Calculated properties

## In3GaAl2P6 (P3m1)
PBE0@PBE results
computed band-gap energy: 2.32 eV

## MnFePd2 (Pmmm), on the lattice of MnFeNi2
PW91 results
computed band-gap energy: 0.00 eV

## YInAlN₃ (I4mm, No. 107), pressure: 2.5 GPa
PBEsol results
computed band-gap energy: 0.97 eV

## TiWN2 (R-3m), at 3 GPa
PBE results
computed band-gap energy: 0.00 eV